Task: estimate the DFT (PBEsol) result for CsSnI₃ [P4/mbm].
Answer: average electron effective mass 0.12 m₀

Q: What does DFT (PBE) give for CuScS₂ [I4̄2d]?
A: The hole effective mass (harmonic mean over directions) is 1.448 m₀.